According to r²SCAN+rVV10 with HSE06 band edges, the oxygen vacancy in C4H8Li2O8 in P-1 (site 2i at 0.47 0.02 0.72) (remark: further charges may be stable) has a number of unpaired electrons (q = +2) of 0.00, a number of unpaired electrons (q = +1) of 1 and a number of unpaired electrons (q = 0) of 0.00.
At the r²SCAN+U level, the (100) surface plane of MoO6Si2 in C2/c (terminated by 2 O, with Si beneath, from the bulk band edges) shows an IP of 6.21 eV.
At the DFT-r2SCAN level, the (110) surface plane of LaPd3S4 in Pm-3n (Pd-terminated, with PdS2 beneath) shows an E_vac − EF of 5.02 eV.
At the DFT-HSE06 level, the vacancy-tin pair (V_Zn–Sn_In) in GaInO4Zn in P2/m (an ordered alloy) (remark: the host may rearrange around Sn_In–v_Zn(+1); Sn_In–v_Zn can rearrange into a lower defect; the host may rearrange around v_Zn(+1); a lower state of v_Zn(+1) may be missing) shows an E_bind (positive means attraction) for EF at the VBM of -1.18 eV.
At the r²SCAN+rVV10 level, the (101) surface plane of As2S2Se in P2_1/c (terminated by a half layer of As2S2, with AsSeS beneath) shows a surface formation energy of 0.41 J m⁻².
At the DFT-r2SCAN level, S5Sc6Si in C2/m shows a cell volume per atom of 18.2 Å3/atom.
At the DD-RSH-CAM level, a substitutional lithium impurity at the zinc site in N2Sr2Zn in I4/mmm shows an acceptor level (0/-1) above Ev of 0.83 eV and an acceptor level (0/-1) below Ec of 1.16 eV.
At the r²SCAN+rVV10 with HSE06 band edges level, a substitutional sulfur impurity at the chlorine site in C21H14BrClN2 in P-1 (in equilibrium with the phases into which the crystal would decompose) (remark: Its formation energy is below zero at every Fermi level, so either the crystal takes up this defect in bulk, or a competing phase that would limit it isn't listed) shows an energy of defect formation with the Fermi level at the gap centre of -0.20 eV.
At the DFT-r2SCAN level, the (001) surface of BeZnSn2As4 in I-42m (ending in half a plane of BeZn over 2 As, from the bulk band edges) shows a conduction band minimum below the vacuum level of 4.76 eV.
At the RPA+ on HSE06's orbitals level, a Schottky vacancy pair in rock-salt MgS (remark: not checked against measurements) shows a ΔEf in the infinite-separation limit with full formal charges of 4.08 eV.
At the DFT-HSE06 level, the phosphorus vacancy in monoclinic P2Zn (site 4e at 0.38 0.57 0.72) (remark: further charges may be stable) shows a donor level (+1/0) above Ev of 0.51 eV, a donor level (+1/0) below Ec of 0.93 eV, an acceptor level (0/-1) above Ev of 1.04 eV and an acceptor level (0/-1) below Ec of 0.39 eV.
At the DFT-HSE06 level, the (100) surface plane of CdMg14O16Zn in Pmmm (Mg6CdZnO8-terminated, with Mg8O8 beneath, from the bulk band edges) shows an IP of 4.59 eV.
At the DFT-HSE06 level, a substitutional neodymium impurity at the cadmium site in ordered Cd0.5Zn0.5Se in R3m (remark: 4f levels left out) shows a donor level (+1/0) above Ev of 1.71 eV and a donor level (+1/0) below Ec of 0.02 eV.
At the DFT-HSE06 level, C on S's site next to Re on W's site in 2H-WS2 in P63/mmc shows a total magnetisation (charge state 0) of 1 Bohr magnetons and a total magnetisation (charge state -1) of 0 Bohr magnetons.
At the r²SCAN with HSE06 band edges level, the germanium self-interstitial in GeO4Ti in Cmmm (remark: further charges may be stable) shows a number of unpaired electrons (q = +4) of 0.00 and a number of unpaired electrons (q = +3) of 1.
According to DFT-HSE06, the vacancy-beryllium pair (V_As–Be_Ga) in AsGa (remark: v_As can rearrange into a lower defect) has an E_bind (positive means attraction) for EF at the VBM of 1.06 eV, an E_bind (positive means attraction) for EF at midgap of 0.56 eV and an E_bind (positive means attraction) for neutral defects of 1.51 eV.